1. CoSi2 (Fm-3m, No. 225), fluorite-type structure, in hydrostatic tension: r²SCAN smallest cobalt–silicon separation at maximum stress between atoms that were neighbours at zero strain 2.62 Å, length of the longest original Co–Si bond at the stress maximum 2.62 Å, smallest silicon–silicon separation at maximum stress between atoms that were neighbours at zero strain 3.03 Å, largest separation of initially neighboring silicon atoms at the highest stress reached 3.03 Å
2. symmetric [1-10] tilt grain boundary on the (112) plane of C11b MoSi2 containing Co in place of Mo, 1.22 solute atoms per nm²: r²SCAN minimum Co–Si separation 2.33 Å, Q_Bader of solute Co -0.33 e, grain boundary expansion relative to the clean boundary, measured along the boundary normal -0.02 Å